Simulation summary

Mo2MnB4 in #71 / r2SCAN / root-mean-square band velocity at E_F 3.38 10⁵ m/s / difference in squared plasma frequency (majority spin minus minority spin) 0.0 eV²
Sc2Zr3O9 in #2 / r2SCAN, of the electrons alone, at long wavelengths / RI 2.190 / birefringence 0.049
Ta2ReTc in Fm-3m / r2SCAN, harmonic / frequency of the lowest-lying optic mode at the Brillouin-zone centre (r²SCAN, imaginary taken as negative) 171 1/cm / highest Γ-point phonon frequency without LO-TO splitting (r2SCAN) 229 1/cm / minimum r2SCAN phonon frequency at cell-doubling zone-boundary points (negative if imaginary) 115 1/cm / r2SCAN most negative phonon frequency (0 if no imaginary modes) 0 1/cm / highest lattice vibrational frequency from the r2SCAN meta-GGA 246 1/cm / r2SCAN phonon frequency averaged over all modes 173 1/cm
yttrium monoselenide in #194 / r2SCAN / energy change from FM to the most stable non-FM ordering -16.5 meV per magnetic atom
Zr3V2Si3 in P63/mcm / PBEsol / formation enthalpy -0.81 eV/atom
YbNiPH in #129 / PBEsol / electrical resistivity at 300 K 20.1 micro-ohm cm
Tc3As7 in #229 / PBEsol / PBEsol orientation-averaged coefficient of linear thermal expansion α at room temperature in the full quasiharmonic approximation 7.4 10⁻⁶/K / PBEsol percentage of the other modes' thermal expansion cancelled at room temperature by phonons that stiffen on expansion 0.0 % / mismatch in average coefficient of linear thermal expansion (CLTE) between 300 and 1000 K against a reference of 8 × 10⁻⁶/K (PBEsol) 0.3 10⁻⁶/K
Ba8HfSn7O24 in #166 / r2SCAN / density 7.31 g/cc / formation energy with respect to competing phases 0 meV atom⁻¹ / cohesive energy 5.46 eV/atom